{"formula": "ordered Mg0.5Zn0.5O", "sg": "P3m1, trigonal", "case": "lanthanum incorporated on the magnesium sublattice (LaMg), biaxial ε∥ = -1% on (0001), doping level 1/9", "xc": "PBE", "lattice constant a [Å]": 3.267, "lattice constant c [Å]": 5.400, "mean distance from the doped site to its 4 nearest neighbours [Å]": 2.264, "change in volume per atom [%]": 2.674}